Task: estimate the DFT-r2SCAN result for Co segregated at the Σ5 (210)[001] symmetric tilt grain boundary in bcc Nb (lowest-energy site, one solute atom per 0.98 nm²) (remark: the two sides sheared, so it depends on the coverage).
Answer: shortest Co-Nb distance from the solute 2.48 Å, Bader charge of the Co solute -1.32 e, Hirshfeld-projected local moment on the Co impurity atom 0.00 μB and volume of the Voronoi polyhedron around the Co solute 14.0 Å3